Task: estimate the MACE-MPA-0 (machine-learned potential) result for LaRhSn (P-62m).
Answer: atomic volume 23 Å³/atom

Task: estimate the DFT-PBEsol result for a film, in (110) orientation, of GeNiSi (about 8 Å thick, with iron in place of the outermost silicon).
Answer: mean nearest-neighbor separation 2.325 Å, distance between the outermost atomic planes 5.973 Å and substituent–host nearest-neighbor distance in the film 2.427 Å